DFT results

Crystal & Case & Theory & Remark & log10 of the net turnover frequency in s⁻¹ at 150 °C, neglecting competing reactions & log10 of the net turnover frequency in s⁻¹ at 250 °C, neglecting competing reactions & log10 of the net turnover frequency in s⁻¹ at 350 °C, neglecting competing reactions \\
\hline
a-SiO$_2$ with a surface OH coverage of 4.1 per nm² & reaction [C2F3O2]* + Ru(EtCp)2 → EtCp* + [C2F3O2]Ru(EtCp) (Ru(EtCp)2 = bis(ethylcyclopentadienyl)ruthenium) at a full inhibitor layer of CF3COOH (bound by CF3COOH + OH* → C2O2F3* + H2O; 3.4 per nm²), less one molecule per cell,, in-plane cell area 1.45 nm², pressure of the gas 10 Pa & transition-state theory on r²SCAN+rVV10 & not checked against measurements; a higher saddle may lie on the way; from a constrained structure, not a true saddle; one patch of a glass that a learned potential made; the by-product is still bonded; the separated products may be too high; the slab has a lower form; with estimated vibrations & -29.9 & -23.6 & -19.3 \\